Within r2SCAN+rVV10, monoclinic Ag₃AuTe₂ (silver gold telluride) (Pc) is found to have an E_f of -0.05 eV per atom. monoclinic ordered CaMg₁.₅Zn₀.₅P₂ (Pm) was studied in r2SCANh, where its E_f equals -1.08 eV per atom. Within r2SCAN meta-GGA, triclinic K₄MgTe₃O₁₂ (P1) is found to have an E_f of -1.59 eV per atom. La6Mg7Ag5 (P-62m) was studied in DFT (PBE), where its E_f equals -0.24 eV per atom. SrBiO2Br (I4mm) was studied in optB86b-vdW, where its E_f equals -2.04 eV per atom. rhombohedral Y₃MgB₅ (yttrium magnesium boride) (R-3m) was studied in r2SCAN meta-GGA, where its E_f equals -0.52 eV per atom. Within r2SCAN+U, monoclinic Sr₉FeO₁₀ (strontium iron oxide) (P2₁/m) is found to have an E_f of -2.86 eV per atom. Within r2SCAN+U, Na3Ni3SnO8 (C2/m) is found to have an E_f of -1.43 eV per atom. Within DFT (PBE), hexagonal yttrium antimonide (YSb) (P6₃/mmc) (spin-unpolarized) is found to have an E_f of -1.11 eV per atom. When YSb (NaCl type, Fm-3m) is measured, the formation enthalpy is -50 kcal/mol. monoclinic intermetallic Th₂Pd₂Sn (C2/c) was studied in r2SCAN meta-GGA, where its E_f equals -0.77 eV per atom. Within r2SCAN+rVV10, tetragonal K₃BN₂ (I4/mmm) is found to have an E_f of -0.55 eV per atom. Within r2SCAN+rVV10, monoclinic KSi₂O₄Br (C2/m) is found to have an E_f of -2.72 eV per atom.